DFT results

r2SCAN+U run on monoclinic FeTiSiO5 in No. 9 finished: calculated band-gap energy = 2.0 eV
evGW0 run on monazite-type CaSO4 finished: calculated band-gap energy = 10.2 eV